{"compound": "TiPdAu", "space_group": "I4mm, No. 107", "system": "(110) in-plane biaxial strain of -1.5%", "method": "GGA-PBEsol", "remark": "without LO-TO splitting", "top optical phonon [cm-1]": 232}
{"compound": "Na3Mg2BiO6", "space_group": "C2/m", "method": "GGA-PBEsol", "remark": "without LO-TO splitting", "top optical phonon [cm-1]": 548}
{"compound": "Zr2AuZn", "space_group": "Pmmm, No. 47", "method": "PET-OMat-S (machine-learned potential)", "remark": "without LO-TO splitting", "top optical phonon [cm-1]": 198}
{"compound": "CuNiGe3O8", "space_group": "Cm, No. 8", "system": "(100) in-plane biaxial strain of -0.75%", "method": "HSE06", "remark": "without LO-TO splitting", "top optical phonon [cm-1]": 770}
{"compound": "Na2PbSnCl6", "space_group": "R3, No. 146", "method": "r²SCAN", "remark": "without LO-TO splitting", "top optical phonon [cm-1]": 232}
{"compound": "HfThBr8", "space_group": "I-4m2, No. 119", "system": "cell parameters taken from HfThCl8", "method": "GGA-PBEsol", "remark": "without LO-TO splitting", "top optical phonon [cm-1]": 278}
{"compound": "Ta5Ni2", "space_group": "I4/mmm, No. 139", "system": "cell parameters taken from Ta5Pd2", "method": "GGA-PBEsol", "remark": "without LO-TO splitting", "top optical phonon [cm-1]": 190}
{"compound": "ordered PbS0.5Se0.5", "space_group": "C2/m, No. 12", "system": "(001) in-plane biaxial strain of -2%", "method": "GGA-PBEsol", "remark": "without LO-TO splitting", "top optical phonon [cm-1]": 214}
{"compound": "V2Pt", "space_group": "Fmmm, No. 69", "method": "PET-MAD-S 1.6 (machine-learned potential)", "remark": "without LO-TO splitting", "top optical phonon [cm-1]": 323}
{"compound": "K2CuCl", "space_group": "Cmcm", "system": "on the lattice of K2CuBr", "method": "GGA-PBEsol", "remark": "doubtful: a control may not isolate what it is meant to, or may not be quite as described; without LO-TO splitting", "top optical phonon [cm-1]": 232}
{"compound": "In5P4As", "space_group": "I-4m2", "method": "GFN1-xTB (tight binding)", "remark": "without LO-TO splitting", "top optical phonon [cm-1]": 353}
{"compound": "Co2PdNi2", "space_group": "C2/m", "method": "HSE06", "remark": "without LO-TO splitting", "top optical phonon [cm-1]": 254}
{"compound": "Ba4O3", "space_group": "P-43m", "method": "GGA-PBEsol", "remark": "without LO-TO splitting", "top optical phonon [cm-1]": 333}
{"compound": "Mg2AuN", "space_group": "R-3m, No. 166", "method": "GGA-PBEsol", "remark": "without LO-TO splitting", "top optical phonon [cm-1]": 503}
{"compound": "Ga4B2As3Sb3", "space_group": "P3m1, No. 156", "method": "PET-OMat-S (machine-learned potential)", "remark": "without LO-TO splitting", "top optical phonon [cm-1]": 585}
{"compound": "HfPt5", "space_group": "Cmmm", "method": "r²SCAN", "remark": "without LO-TO splitting", "top optical phonon [cm-1]": 172}
{"compound": "Rb2GeF2Cl4", "space_group": "C2/m, No. 12", "method": "AM05", "remark": "without LO-TO splitting", "top optical phonon [cm-1]": 555}
{"compound": "CaSbO2Cl", "space_group": "P21/m", "system": "+1% biaxial strain in the (001) plane", "method": "GGA-PBEsol", "remark": "without LO-TO splitting", "top optical phonon [cm-1]": 629}
{"compound": "Ru2Ir3Ag", "space_group": "P4/mmm, No. 123", "method": "r²SCAN", "remark": "without LO-TO splitting", "top optical phonon [cm-1]": 253}
{"compound": "Bi2O2Se", "space_group": "I4/mmm", "method": "LDA", "remark": "without LO-TO splitting", "top optical phonon [cm-1]": 442}
{"compound": "Ta5W", "space_group": "Cmmm, No. 65", "method": "GGA-PBEsol", "remark": "without LO-TO splitting", "top optical phonon [cm-1]": 181}
{"compound": "ordered Cd0.5Hg0.5BeTe2", "space_group": "P3m1, No. 156", "method": "PET-MAD-S 1.6 (machine-learned potential)", "remark": "without LO-TO splitting", "top optical phonon [cm-1]": 480}
{"compound": "ordered Mg0.25Zn0.75Te", "space_group": "P-43m, No. 215", "system": "+3% (110) biaxial strain, out-of-plane dimension fixed", "method": "GGA-PBEsol", "remark": "without LO-TO splitting", "top optical phonon [cm-1]": 244}
{"compound": "AuBiS2", "space_group": "R-3m, No. 166", "system": "(0001) in-plane biaxial strain of -1.5%", "method": "PET-OMat-S (machine-learned potential)", "remark": "without LO-TO splitting", "top optical phonon [cm-1]": 376}
{"compound": "fluorite-type PtAl2", "space_group": "Fm-3m", "system": "+3.38% shear strain between [001] and [110]", "method": "MEAM (force field)", "remark": "without LO-TO splitting", "top optical phonon [cm-1]": 409}
{"compound": "Sc3ZnAl2", "space_group": "P4/mmm, No. 123", "system": "(110) in-plane biaxial strain of -3%", "method": "r²SCAN", "remark": "without LO-TO splitting", "top optical phonon [cm-1]": 326}
{"compound": "InGa2P3", "space_group": "I-4m2, No. 119", "system": "(001) in-plane biaxial strain of -2.4%", "method": "GFN1-xTB (tight binding)", "remark": "without LO-TO splitting", "top optical phonon [cm-1]": 363}
{"compound": "ordered WSe1.5Te0.5", "space_group": "P3m1, No. 156", "system": "(0001) in-plane biaxial strain of -3%", "method": "optB88-vdW", "remark": "without LO-TO splitting", "top optical phonon [cm-1]": 298}
{"compound": "ZrNbAl", "space_group": "P63/mmc, No. 194", "method": "SevenNet-l3i5 (machine-learned potential)", "remark": "without LO-TO splitting", "top optical phonon [cm-1]": 338}
{"compound": "Ba2SrCaS4", "space_group": "P2/m", "system": "+1.5% uniaxial strain along [100]", "method": "HSE06", "remark": "without LO-TO splitting", "top optical phonon [cm-1]": 249}
{"compound": "LaTiRh2Zn", "space_group": "I-4m2", "system": "on the lattice of LaTiPt2Zn", "method": "HSE06", "remark": "without LO-TO splitting", "top optical phonon [cm-1]": 230}
{"compound": "ordered Ba0.5Sr0.5PtGe3", "space_group": "Amm2, No. 38", "method": "PET-OMat-S (machine-learned potential)", "remark": "without LO-TO splitting", "top optical phonon [cm-1]": 228}